Calculations on CaPbTeBr2 [P2/m] with PBE0-1/3 yield a calculated band gap of 3.6 eV.